| Compound | Symmetry | Functional | Remark | Magnetic moment per atom [μ_B/atom] |
|---|---|---|---|---|
| double perovskite Ca2FeWO6 | P21/c | r2SCAN+U | - | 0.00 |
| Sn6Ba2Li | #164 | DFT (r2SCAN) | - | 0.00 |
| CeSiO4 (cerium(IV) orthosilicate) | #141 | r2SCAN0 | - | 0.00 |
| CdBeGe2As4 | #82 | hybrid DFT (HSE06) | - | 0.00 |
| Al3Sc7 | #71 | DFT (PBEsol) | - | 0.00 |
| Ga3NiHf2 | #166 | DFT (PBEsol) | - | 0.00 |
| CsIOF4 | #62 | r2SCAN+rVV10 | - | 0.00 |
| Sr3SbBO3 | #194 | r2SCAN+rVV10 | - | 0.00 |
| Ba3(AsO4)2 (tribarium diarsenate) | #166 | hybrid DFT (HSE06) | - | 0.00 |
| PbC4O4 (lead(II) squarate) | #140 | r2SCAN+rVV10 | - | 0.00 |
| Sc5Mg4 | I4/mmm | DFT (r2SCAN) | the magnetic order is undecided | 0.00 |
| GaCuSiSe4 | #82 | hybrid DFT (HSE06) | - | 0.00 |
| In4TiLi3 | #123 | DFT (r2SCAN) | - | 0.00 |
| ZnCuAgSiSe4 | #82 | DFT (r2SCAN) | - | 0.00 |
| NaGdTi2O6 | Pmn21 | r2SCAN+U | the magnetic order is undecided | 0.70 |
| BaLa4Ti4O15 | P3c1 | hybrid DFT (HSE06) | - | 0.00 |
| PdIr2Sc4 | #139 | DFT (r2SCAN) | - | 0.00 |
| Au2Cd3 | P-3m1 | DFT (r2SCAN) | - | 0.00 |
| ZrAgCsTe3 | #63 | r2SCAN+rVV10 | - | 0.00 |
| DyGaO3 | Pnma | r2SCAN+rVV10 | 4f moments left out | 0.00 |
| Ga4LaLi2 | #166 | r2SCAN+D4 | - | 0.00 |
| Pd2BiTe3 | #164 | r2SCAN+rVV10 | - | 0.00 |
| TbNd | #187 | DFT (r2SCAN) | 4f moments left out | 0.00 |
| marokite (Mn2CaO4) | - | r2SCAN+U | - | 0.00 |